DFT results

r2SCAN+rVV10 gives tetragonal AgCuZnGeTe4 (110) (space group #82) a surface energy of 0.49 J/m2.